{"compound": "substrate-free ZrO₂ film with a thickness of 5 cation layers, cut parallel to the (111) plane of the polar Pca21 crystal", "system": "polar c axis, coverage of 1 H₂O per 46 Å² on each face", "method": "PBEsol on r²SCAN+rVV10 geometries", "remark": "not checked against measurements; includes the effect of the field from its faces' net charge; it may have no barrier to the lower form; only metastable", "slab energy in excess of the bulk crystal and free H₂O at 0 K, divided by the total area of both surfaces [J m⁻²]": 0.757, "E_rel w.r.t. monoclinic P21/c bulk and H₂O(g) at 0 K [meV per cation]": 268.6}
{"compound": "an extra Ru atom in amorphous Al3O3N", "system": "charge +3, Fermi level at mid-gap, mean over cells' lowest sites", "method": "DFT (r2SCAN)", "remark": "not checked against measurements; a learned potential made the glass", "E_sol vs. bulk Ru [eV]": 5.04, "solution energy with a gas-phase Ru atom as reference [eV]": -1.23}
{"compound": "reaction AuCl(PH₃)(g) + e⁻ → Au(PH₃)⁺(g) + Cl(g) + 2e⁻", "method": "ωB97M-V//ωB97X-D3(BJ)", "remark": "not checked against measurements", "0 K thermochemical threshold energy [eV]": 10.93}
{"compound": "an extra La atom in phosphosilicate glass with one P to eight Si", "system": "charge +3, mean over cells' lowest sites", "method": "DFT (r2SCAN)", "remark": "the glass is a bond-switching model", "La Bader charge [e]": 2.34, "N↑ − N↓ [Bohr magnetons]": 0}
{"compound": "baddeleyite-type hafnia", "system": "Te_O, O site in a shell of 4 Hf, mean radius 2.20 Å, charge states +5 and +4 with net moments of 1 μB and 0 μB respectively, the +5 state being metastable", "method": "DFT (r2SCAN)", "remark": "it has rearranged away from the named sites; one charge is never the lowest (negative U); an unsure charge correction; such energies were too low in their lab check", "vertical emission energy for radiative electron capture at charge state +5 [eV]": 3.49}
{"compound": "InGaZnO₄ (amorphous, quench rate = 270 K/ps)", "system": "O atom (bonded to 2 In and 2 Ga; to 2 In, 1 Ga and 1 Zn without the defect; 3.94 Å from the defect) at an O vacancy holding one H (charge -1; as H on metal; the missing O was bonded to 1 In, 1 Ga and 1 Zn; nearest metals Zn at 1.6 Å, In at 2.0 Å, Ga at 2.5 Å, Zn at 3.1 Å and Zn at 3.5 Å)", "method": "LAK on r²SCAN geometries", "remark": "such values missed their lab check; a learned potential made the glass; it may ionize in a larger cell; metals trap two of the electrons, and in HSE06 such forms are almost never as stable as charge +1; includes a lasting rearrangement of the glass", "oxygen-17 quadrupolar coupling C_Q [MHz]": 1.25}
{"compound": "Mo(110)-supported Cu2 cluster", "system": "most favorable adsorption geometry found, cluster unreacted with the surface", "method": "DFT (PBEsol)", "remark": "the same calculation in r2SCAN+rVV10 missed its lab check", "Eb/n relative to isolated adatoms (positive = attractive) [eV]": 0.14, "adatom detachment energy (one atom, final state an isolated adatom) [eV]": 0.27, "E_form per atom (vs. bulk metal) [eV]": 0.20, "cohesive energy per atom of the adsorbed cluster, including its bonding to the surface, vs. free atoms (positive = bound) [eV]": 3.88}
{"compound": "polar orthorhombic (Pca21) HfO2 with Co on 3.12% of the cation sites and compensating vacancies on 1.56% of the O sites", "system": "stress-free, one quasi-random Hf31CoO63 cell", "method": "DFT (LDA)", "remark": "not checked against measurements; the gap is narrow, which makes responses unsure", "arithmetic mean of the Voigt and Reuss bulk moduli [GPa]": 227, "shear modulus (Voigt–Reuss–Hill average) [GPa]": 111}